Within NEVPT2, magnesium ditantalate in Pbcn is found to have a Ni²⁺ ³T_2 absorption band energy of 0.906 eV, an E(³T_1(F)) of Ni²⁺ of 1.58 eV and an E(³T_1(P)) of Ni²⁺ of 3.21 eV. Within NEVPT2, magnesia in Fm3̄m is found to have a Ni²⁺ ³T_2 absorption band energy of 1.147 eV, an E(³T_1(F)) of Ni²⁺ of 1.95 eV and an E(³T_1(P)) of Ni²⁺ of 3.49 eV. Mg₄ZnO₅ in C2/m was studied in NEVPT2, where its Ni²⁺ ³T_2 absorption band energy equals 1.144 eV, its E(³T_1(F)) of Ni²⁺ equals 1.92 eV and its E(³T_1(P)) of Ni²⁺ equals 3.47 eV. Within NEVPT2, ZnHfO₃ in R3̄ is found to have a Ni²⁺ ³T_2 absorption band energy of 0.895 eV, an E(³T_1(F)) of Ni²⁺ of 1.53 eV and an E(³T_1(P)) of Ni²⁺ of 3.17 eV.